Computed values

crystal  space group  case  theory  remark  result
V2AlC  P6_3/mmc  Ru interstitial (Ru_i)  DFT-r2SCAN  -  atomic magnetic moment of ruthenium 0.0 μB; defect relaxation volume 16.4 Å^3; minimum Ru-Al distance 2.22 Å; minimum Ru-V distance 2.46 Å
threefold-coordinated Si atom bonded to two N and one O, close to the Si2N2O/Si(001) interface  -  3.4 Å into the amorphous Si2N2O from interface 2, total charge 0, reaction: Si-H → bare Si + H on a nearby anion  RPBE + transition-state theory with a kT/h prefactor  one path at one site in one model; a route with other bond changes is lower; not checked against measurements  log10 of the forward rate constant (s⁻¹) from the ZPE-corrected barrier at 125 °C -19.4; log10 of the forward rate constant (s⁻¹) from the ZPE-corrected barrier at 400 °C -6.0; log10 kr (s⁻¹, ZPE-corrected, T = 125 °C) 9.0; log10 kr (s⁻¹, ZPE-corrected, T = 400 °C) 10.8
amorphous In-Ga oxide (In:Ga = 3:1)  -  O atom (bonded to 4 In; to 3 In without the defect; 3.51 Å from the defect) at interstitial H (charge +1; as a hydroxyl; nearest metals In at 2.7 Å, In at 2.8 Å, In at 2.8 Å, In at 3.0 Å and In at 3.0 Å)  DFT-r2SCAN  not checked against measurements; a learned potential made the glass; includes a lasting rearrangement of the glass; without the cell's charged background, about 0.2 eV higher per unit of positive charge; with the core hole its sign may differ  initial-state ΔBE(O 1s) vs. the O mean in the defect-free film 0.55 eV; initial-state contribution to the O 1s binding energy shift, referenced to the same atom with no defect present 0.95 eV
a-SiO2 with an OH site density of 4.1 sites/nm²  -  reaction O-H* + Ru(tmm)(CO)3 → O-Ru(CO)3(tmm·H)* (Ru(tmm)(CO)3 = tricarbonyl(trimethylenemethane)ruthenium) at a full inhibitor layer of CF3COOH (bound by CF3COOH + OH* → C2O2F3* + H2O; 3.4 per nm²), 1.45 nm² cell  optB88-vdW//r2SCAN+rVV10  not checked against measurements; a higher saddle may lie on the way; from a constrained structure, not a true saddle; one patch of a glass that a learned potential made; the slab has a lower form  transition-state energy relative to the separated reactants 1.05 eV; energy barrier with respect to the adsorbed state 1.82 eV; inhibitor-induced shift in transition-state energy (inhibited minus uninhibited surface, each at its best site) 1.15 eV
gas-phase reaction CF3CHCHC(CF3)O → CF2CCHC(CF3)O + HF  -  -  PBE0-D3(BJ)  not checked against measurements  enthalpy of reaction at 298 K 189.8 kJ/mol; entropy change of the reaction at 298 K and 1 bar 150 J/(mol K)
yttrium–ruthenium neutral-atom pair in isolation  -  lowest electronic state found, spin-unrestricted  scalar-relativistic r2SCAN  -  expectation value of the total spin-squared operator S² at r = 0.7 Å 0.76; expectation value of the total spin-squared operator S² at r = 0.8 Å 0.76; expectation value of the total spin-squared operator S² at r = 0.9 Å 0.76; expectation value of the total spin-squared operator S² at r = 1 Å 0.75; expectation value of the total spin-squared operator S² at r = 1.1 Å 0.75; expectation value of the total spin-squared operator S² at r = 1.2 Å 0.75
initially clean W(110) with 4.7 O atoms added per nm²  -  recoil ejection of O from the surface, kick along the outward normal to the O atom, which has 3 O-W bonds to the surface and lies 0.01 Å below the highest atom, 0.85 nm² cell at 0 K  DFT-r2SCAN  -  mean length of its O-W bonds to the surface (before the kick) 2.07 Å; q_Bader of the kicked O (before the kick) -1.06 e; mean partial charge from Bader analysis on the tungsten attached to it before momentum transfer 0.38 e
Ru(cymene)(chd) adsorbed on Ru(10-15)  -  chd: 1,3-cyclohexadiene, cymene: p-cymene  rev-vdW-DF2  -  shortest Ru_ads–Ru_surf distance 2.51 Å; minimum bond length from adsorbed-species carbon to surface ruthenium 2.12 Å; maximum C-C bond length within the adsorbate 1.54 Å; d_max(Ru-C) within the adsorbate 2.37 Å
gaseous SnMe2F2  -  name: difluorodimethyltin  binary-encounter-Bethe (BEB) theory on Hartree-Fock orbitals with an ωB97M-V threshold  not checked against measurements  total EI cross section (12 eV) 0.112 Å²; total EI cross section (15 eV) 0.509 Å²; total EI cross section (20 eV) 2.35 Å²; total EI cross section (30 eV) 5.77 Å²; total EI cross section (50 eV) 9.01 Å²; total EI cross section (70 eV) 10.0 Å²
a regular Si-Si bond with added NH near the interface of nitrided SiO2 on Si(001)  -  1.2 Å into the Si from interface 1  TASK  one site in one model; one charge is only metastable; a lower structure may be missing; the same calculation in HSE06 missed its lab check  defect level (0/-1) above EV of silicon 3.73 eV; defect level (0/-2) above EV of silicon 2.25 eV
bare amorphous InGaZnO4  -  C atom (bonded to O and Co) of intact adsorbed CoCp(CO)2, coverage 0.86 per nm²  r2SCAN ΔSCF on r2SCAN+rVV10 geometries  not checked against measurements; one small patch, and a learned potential made the glass; a bond of the surface opens; less sure, as electrons probably drifted into a level that the hole pulls down  core-level C 1s binding-energy shift (relative to C bonded to O and Co in gaseous CoCp(CO)2) 0.13 eV; final-state (screening) part of the C 1s shift (relative to C bonded to O and Co in gaseous CoCp(CO)2) -1.06 eV
SiH3N(CH3)2* → SiH2N(CH3)2* + H* on Mo(111)  -  -  harmonic transition-state theory on r2SCAN+rVV10//rev-vdW-DF2  the same calculation in rev-vdW-DF2 missed its lab check on barriers; it probably has a faster way to split  log10 of the rate constant of the forward reaction in s⁻¹ at 200 °C 12.8; log10 of the rate constant of the forward reaction in s⁻¹ at 300 °C 12.8; log10 of the rate constant of the forward reaction in s⁻¹ at 400 °C 12.9; log10 kb (s⁻¹ per site, unit coverages) at 300 °C -2.7; log10 of the fraction of gas-phase collisions with the surface that lead to reaction at 300 °C 0.0
gaseous PH2(NHMe)  -  name: (methylamino)phosphine  ωB97M-V without VV10//ωB97X-D3(BJ)  -  molecular dipole moment 1.51 D
intergranular diffusion of Sb along the Σ5 (310)[001] symmetrical tilt boundary in fcc Cu  -  -  DFT-r2SCAN  this method missed its lab check  energy of substitutional Sb relative to the lowest-energy Sb configuration there 0.00 eV; energy of the Sb_Cu–v_Cu pair above the most favourable Sb configuration there 0.27 eV; energy of the Sb interstitial/interstitialcy relative to the lowest-energy Sb configuration there 0.29 eV
HfSi2  Cmcm  randomly distributed Si_Hf substitutional defects, 5.9 per 100 lattice sites, or 18% of the Hf sites  DFT-PBEsol  many defects may have changed form on relaxing  typical nearest-neighbor distance d(Hf–Hf) 3.50 Å; typical shortest Hf–Si distance for each Hf atom 2.66 Å; typical nearest-neighbor distance d(Si–Si) 2.42 Å
magnesium–iron neutral-atom pair in isolation  -  lowest electronic state found, relative to the separate atoms  scalar-relativistic ωB97M-V  not checked against measurements  interaction energy ΔE_int at 1.6 Å 5.668 eV; interaction energy ΔE_int at 1.8 Å 2.843 eV; interaction energy ΔE_int at 2 Å 1.402 eV; interaction energy ΔE_int at 2.2 Å 0.719 eV; interaction energy ΔE_int at 2.4 Å 0.381 eV
adlayer of Cp on Mo/N-terminated β-Mo2N(001)  -  1.08 nm² cell  rev-vdW-DF2  -  Φ at 3.7 adsorbates per nm² 3.78 eV; q_Bader per adsorbate (average, 3.7 nm⁻²) -0.66 e; Φ at 4.6 adsorbates per nm² 4.05 eV; q_Bader per adsorbate (average, 4.6 nm⁻²) -0.55 e
HCl adsorbed on Ge(100)-(2×1) with one OH and one H per dimer, all OH on the same side of the row  -  coverage 0.78 per nm², intact  RPA+rSE@PBEsol//r2SCAN+rVV10  not checked against measurements; at best metastable, as a reacted form is lower in r2SCAN+rVV10  E_slab+ads − E_slab − E_ads,free -0.37 eV
surface-hydroxylated m-HfO2(-111) (2.3 OH_t and 2.3 OH_br per nm²)  -  C atom (bonded to H and 3 F) of intact adsorbed CHF3, coverage 0.76 per nm²  r2SCAN ΔSCF on r2SCAN+rVV10 geometries  not checked against measurements  initial-state part of the C 1s shift (relative to C bonded to H and 3 F in gaseous CHF3) 0.12 eV
gas-phase dissociation Si(nPr)Cl2⁺ → Si(nPr)Cl⁺ + Cl  -  -  ωB97M-V//ωB97X-D3(BJ)  not checked against measurements  fragmentation energy at 0 K 4.60 eV
diamond cubic Si  Fd-3m  Sb on Si's site next to a vacancy of Si, charge 0, spin 1/2, about Cs symmetry, nucleus: Si with 4 Si at 2.34 to 2.38 Å, 5.92 Å from the atom with the most spin, mean of 2 alike  PBEsol on HSE06 geometries  the ground state is unsure  N↑ − N↓ in the atom's Voronoi cell 0.019 electrons
Al(hfac)(CH3)2 adsorbed on Rh(211)  -  hfac: hexafluoroacetylacetonate  r2SCAN+rVV10//rev-vdW-DF2  the same calculation in rev-vdW-DF2 missed its lab check on binding energies; some starts fell apart, so it may be short-lived; the slab's lower magnetic state isn't used  harmonic Gibbs free energy of adsorption at 10 Pa and 200 °C -1.97 eV; harmonic Gibbs free energy of adsorption at 10 Pa and 300 °C -1.65 eV; harmonic Gibbs free energy of adsorption at 10 Pa and 400 °C -1.33 eV
LaNi2Si  R-3m  (0001) top surface, current along [11-20], single crystal with fully diffuse surfaces  r2SCAN + a Boltzmann size-effect model  not checked against measurements; its bulk resistivity comes from a calculation that missed its lab check  ρ(295 K) of a square wire, w = h = 5 nm 28.0 micro-ohm cm; ρ(295 K) of a square wire, w = h = 10 nm 19.9 micro-ohm cm; ρ(295 K) of a square wire, w = h = 20 nm 15.8 micro-ohm cm
anatase-type TiO2 with Ce occupying 1 of the Ti sites in 16 formula units  -  stress-free, space group C2, the ideal anatase cell's axes a ≤ b, single domain at 0 K and fixed strain  DFT-PBEsol  the same calculation in r2SCAN+rVV10 missed its lab check; the cell is polar, so this may be a frozen ferroelectric's response  lowest principal static dielectric constant 32.3; middle principal value of the diagonalised static permittivity tensor 76.9; largest eigenvalue of the static dielectric tensor 82.8